* amorphous Al2O3 with no terminating surface groups, reaction Hf(MeCp)2Me(OMe) → Hf(MeCp)2(OMe)* + Me* (Hf(MeCp)2Me(OMe) = methoxo(methyl)bis(methylcyclopentadienyl)hafnium), at a gas pressure of 10 Pa, in a 1.11 nm² simulation cell: transition-state theory on ωB97M-V//r2SCAN+rVV10 (remark: r2SCAN+rVV10 missed its lab check on sticking probabilities; no saddle was found; one patch of a glass that a learned potential made; the adsorbed molecule has a nearly broken bond) log10 of the site-normalized forward reaction rate in s⁻¹ at 250 °C, treating the reaction as irreversible 4.1
* clean (110) facet of W, reaction Si2Cl6 → Si(SiCl3)Cl2* + Cl* at a full inhibitor layer of butanethiol (bound by BuSH → C4H9* + S* + ½ H2; 2.7 per nm²), less one molecule per cell,, at a gas pressure of 10 Pa, in a 1.48 nm² simulation cell: transition-state theory on optB88-vdW//r2SCAN+rVV10 (remark: not checked against measurements; with estimated vibrations) log10 of the site-normalized forward reaction rate in s⁻¹ at 400 °C, treating the reaction as irreversible 4.1
* amorphous Si3N4 with 4.3×10¹⁴ cm⁻² NH2 and 4.3×10¹⁴ cm⁻² NH, reaction MeSO3H → CH3SO3* + H* (MeSO3H = methanesulfonic acid), at a gas pressure of 10 Pa, in a 1.16 nm² simulation cell: transition-state theory on optB88-vdW//r2SCAN+rVV10 (remark: r2SCAN+rVV10 missed its lab check on sticking probabilities; its edge-sharing tetrahedra may be unusually reactive; no saddle was found; one patch of a glass that a learned potential made; the slab has a lower form) log10 of the site-normalized forward reaction rate in s⁻¹ at 250 °C, treating the reaction as irreversible 4.4
* bare TiN(100), reaction tBuCOOH → O2CtBu* + H* (by O-H scission, with the H going to the surface's N; tBuCOOH = pivalic acid), 1.16 nm² cell, gas at 10 Pa: transition-state theory on rev-vdW-DF2//r2SCAN+rVV10 (remark: this method missed its lab check on sticking probabilities; no saddle was found) log10 of the site-normalized forward reaction rate in s⁻¹ at 250 °C, treating the reaction as irreversible 4.4